Simulation summary

Task: estimate the r2SCAN+rVV10 result for a single C adatom on monolayer WSe2.
Answer: minimum adatom–Se distance at the TS of the lowest-barrier hop 1.87 Å, vertical distance above the clean surface's outermost atom at the saddle of the minimum-barrier hop -0.12 Å, Bader charge at the saddle point of the lowest-barrier hop -0.81 e and magnitude of the adatom's Hirshfeld spin moment at the transition state of the lowest-barrier hop 0.00 Bohr magnetons